Simulation summary

crystal & space group & system & method & remark & result \\
\hline
clean (111) surface of palladium & - & Cl atom (in Cl4W; bonded to W) of the adsorbed product of the step WCl5 → WCl4* + Cl*, θ = 0.95 nm⁻² & r2SCAN on r2SCAN+rVV10 geometries & the product may have lower forms & Bader charge on Cl in the ground state -0.47 e; Bader charge of Cl with the core hole (hole charge included) 0.03 e; core-hole-induced increase in the adsorbate's Bader electron count (overestimates CT) 0.77 \\
HfZrO$_{4}$ & Pc & Hf-site Y complexed with interstitial H, polar orthorhombic phase, Hf and Zr in alternate (001) planes, charge -1, spin 1/2, about C1 symmetry, nucleus: H with 1 O at 1.02 Å, 1 Y at 2.41 Å, 1 Hf at 2.42 Å and 1 Zr at 2.57 Å, part of the defect, 2.57 Å from the atom with the most spin & PBEsol on HSE06 geometries & this charge is never the stable one & isotropic hyperfine constant a of the ¹H nucleus 38.3 MHz; T(¹H) (A∥ = A$_{iso}$ + 2T) 16.0 MHz; net unpaired spin inside the atomic Voronoi polyhedron 0.205 electrons \\
the gas-phase dissociative electron attachment e⁻ + IrCp(vtms)(CO) → Ir(vtms)(CO) + Cp⁻ & - & vtms: vinyltrimethylsilane & PBE0-D3(BJ)//ωB97X-D3(BJ) & not checked against measurements & thermochemical onset at 0 K 2.34 eV \\
Y at an Ta site in a-Ir$_{45}$Ta$_{55}$ & - & averaged over sites & PBEsol on r2SCAN geometries & not checked against measurements; a learned potential made the glass; only 2 sites gave a value & substitutional formation energy referenced to bulk Y and bulk Ta 1.71 eV \\